DFT results

Ti6Zn5Al (space group Cmmm) / r2SCAN / interband ε2 (0.5 eV) 41 / interband ε2 (0.75 eV) 31 / interband ε2 (1 eV) 27 / interband ε2 (1.25 eV) 25 / interband ε2 (1.5 eV) 30 / interband ε2 (2 eV) 22